rev-vdW-DF2 run on bare tetragonal W2N(001), of the β-Mo2N type, ordered monolayer of the phosphonic acid C4H11O3P (R-PO(OH)2 → RPO3H* + ½ H2, R = butyl), 3.64 molecules/nm², 2 per cell (remark: not checked against measurements; the uncoated surface has a lower, rebuilt form) finished: grafting energy per molecule from the vapour onto the ungrafted surface (favourable when negative) = -3.77 eV, area-normalized reaction energy with respect to the uncoated substrate and the vapor (negative values favorable) = -13.7 eV/nm²
optB88-vdW on rev-vdW-DF2 geometries run on bare Re(0001) surface, ordered monolayer of the carboxylic acid C9H18O2 (R-COOH → RCOO* + ½ H2, R = octyl), 3.81 molecules/nm², 1 per cell (remark: not checked against measurements) finished: grafting energy per molecule from the vapour onto the ungrafted surface (favourable when negative) = -2.38 eV
r2SCAN+rVV10 on rev-vdW-DF2 geometries run on bare TiN(100) surface, ordered monolayer of the carboxylic acid C12H24O3 (R-COOH → RCOO* + ½ H2, R = 11-hydroxyundecyl), 3.2 molecules/nm², 2 per cell (remark: not checked against measurements) finished: grafting energy per molecule from the vapour onto the ungrafted surface (favourable when negative) = -3.46 eV, WF of the uncoated surface = 2.79 eV
r2SCAN+rVV10 on rev-vdW-DF2 geometries run on bare ZrN(100) surface, ordered monolayer of the carboxylic acid C7H6O2 (R-COOH → RCOO* + ½ H2, R = phenyl), 4.77 molecules/nm², 2 per cell (remark: not checked against measurements) finished: grafting energy per molecule from the vapour onto the ungrafted surface (favourable when negative) = -3.61 eV, WF of the uncoated surface = 2.29 eV
rev-vdW-DF2 run on bare Al(111) surface, ordered monolayer of the phosphonic acid C10H6F17O3P (R-PO(OH)2 → RPO3H* + ½ H2, R = 1H,1H,2H,2H-perfluorodecyl), 2.9 molecules/nm², 1 per cell (remark: not checked against measurements; a thicker slab binds a little more weakly) finished: grafting energy per molecule from the vapour onto the ungrafted surface (favourable when negative) = -3.12 eV, area-normalized reaction energy with respect to the uncoated substrate and the vapor (negative values favorable) = -9.1 eV/nm²
rev-vdW-DF2 run on bare hexagonal La2O3(0001), ordered monolayer of the sulfonic acid C6H6O3S (R-SO3H → RSO3* + H*, R = phenyl, H* on a surface anion), 4.99 molecules per nm², 2 per cell (remark: not checked against measurements; includes a rearrangement of the surface) finished: grafting energy per molecule from the vapour onto the ungrafted surface (favourable when negative) = -2.35 eV, area-normalized reaction energy with respect to the uncoated substrate and the vapor (negative values favorable) = -11.7 eV/nm²
rev-vdW-DF2 run on Al2O3(0001) (α phase, clean surface), ordered monolayer of the phosphonic acid C6H2F5O3P (R-PO(OH)2 → RPO3H* + H*, R = pentafluorophenyl, H* on a surface anion), 2.04 molecules/nm², 2 per cell (remark: not checked against measurements; protons moved, so the layer isn't quite the equation's product; includes a rearrangement of the surface) finished: grafting energy per molecule from the vapour onto the ungrafted surface (favourable when negative) = -4.46 eV, area-normalized reaction energy with respect to the uncoated substrate and the vapor (negative values favorable) = -9.1 eV/nm²
rev-vdW-DF2 run on bare Ag(111), ordered monolayer of the phosphonic acid C12H24F3O3P (R-PO(OH)2 → RPO3H* + ½ H2, R = 12,12,12-trifluorododecyl), 3.97 molecules per nm², 2 per cell (remark: not checked against measurements) finished: grafting energy per molecule from the vapour onto the ungrafted surface (favourable when negative) = -2.09 eV, area-normalized reaction energy with respect to the uncoated substrate and the vapor (negative values favorable) = -8.3 eV/nm², WF of the uncoated surface = 4.80 eV